First-principles data

According to AMSET without the carriers' screening of phonons (r2SCAN's bands fitted to HSE06's, with spin-orbit coupling), rock-salt PbTe in Fm-3m has a μe (n = 10¹⁹ cm⁻³, 600 K, AMSET) of 338 cm2/V·s.